r2SCAN run on AlAuS2 [No. 15], biaxially strained by +0.75% in the (001) plane finished: softest optical mode frequency at q = 0 (negative if unstable) = 55.52 cm-1, average ε_∞ = 7.691, zero-frequency electronic refractive index (directional average) = 2.773
PBEsol run on Ga3InNAs3 [No. 6], (010) plane strained biaxially by +3%, remaining dimensions unchanged finished: theoretical band-gap energy = 0.00 eV